Calculated properties

At the ωB97M-V//PBE0-D3(BJ) level, the gas-phase reaction Rh(acnac)3 → Rh(acnac)2 + acnac (acnac: 4-methylamino-3-penten-2-onato) (remark: not checked against measurements) shows a reaction enthalpy for bond cleavage at 298 K of 283.7 kJ/mol, a Δ$_{r}$G (298 K, 1 bar) of 211 kJ/mol, a Δ$_{r}$G (500 K, 1 bar) of 162 kJ/mol and a Δ$_{r}$G (700 K, 1 bar) of 113 kJ/mol.

At the r2SCAN with HSE06 band edges level, B substituting for Li (B$_{\mathrm{Li}}$) in rhombohedral NbLiO$_{3}$ [R3c, No. 161] (optimal growth conditions for doping, B at -1.21 eV and Li at -1.97 eV on a chemical-potential scale where the pure elements are 0) (remark: not checked against measurements) shows an energy of formation for net charge +2 with the electron chemical potential at the VBM of -6.30 eV and a formation energy with the Fermi level at midgap of -1.27 eV.

According to HSE06-D3(BJ)//r2SCAN+rVV10, the reaction Sb(CH3)3(g) → Sb(CH3)2* + CH3* (dissociative adsorption) at two bonded surface atoms (bare Si and bare Si) on otherwise H-covered Si(110) (1.25 nm² cell) (remark: not checked against measurements) has an energy of adsorption before reaction, with negative values for bound states of -1.58 eV and a reaction energy from separated reactants to product of -2.86 eV.

According to r2SCAN+rVV10, SiCl$_{4}$ on an a-Si$_{3}$N$_{4}$ slab with 4.3 F and 4.3 NH groups per nm² (non-dissociative adsorption, θ = 0.86 nm⁻²) (remark: not checked against measurements; one small patch, and a learned potential made the glass; the surface is metastable, as it has a lower form) has an E$_{ads}$ (negative for stable adsorption) of -0.47 eV.

At the r2SCAN level, an O atom (bonded to 1 In, 1 Ga and 1 Zn at 1.83 to 2.10 Å) in amorphous InGaZnO$_{4}$ generated with a cooling rate of 3 K/ps (non-defective cell, melt-quench realization 4) (remark: such values missed their lab check; a learned potential made the glass) shows a C_Q (e²qQ/h) of ¹⁷O of 3.47 MHz and a η$_{Q}$ of 0.70.

According to RPBE//rev-vdW-DF2, CCO adsorbed on Ir(111) (remark: the same calculation in rev-vdW-DF2 missed its lab check) has a ΔE$_{form}$ with CH$_{4}$, H$_{2}$O and H$_{2}$ gases as the energy reference of 3.36 eV.

According to a mean-field microkinetic model on r2SCAN+rVV10//rev-vdW-DF2 (worse than guessing on published processes), thermal ALD of Mo on Mo(110) using Mo(acac)3 and SiH$_{4}$ (doses: 10 Pa for 2 s then 100 Pa for 10 s, with 5 s purges, acac: acetylacetonate) (remark: this model missed its lab check; the precursor already loosens a ligand as it lands; the model has no sink for the precursor's carbon, so any that stays limits growth; no growth of Mo, with solid Si favoured; that may be false, as this functional puts deposition too far uphill) has a net number of Mo atoms deposited per unit area per cycle at 100 °C of 0.00 atoms/nm², a net number of Mo atoms deposited per unit area per cycle at 200 °C of 0.00 atoms/nm², a net number of Mo atoms deposited per unit area per cycle at 300 °C of 0.00 atoms/nm² and a net number of Mo atoms deposited per unit area per cycle at 400 °C of 0.00 atoms/nm².

According to r2SCAN-D4//ωB97X-D3(BJ), the gas-phase ion-pair formation e⁻ + Mo(NtBu)(OH)2 → Mo(NtBu)(OH)⁺ + OH⁻ + e⁻ (remark: not checked against measurements; a ground state's spin is unsure) has a thermodynamic threshold (T = 0 K) of 9.41 eV.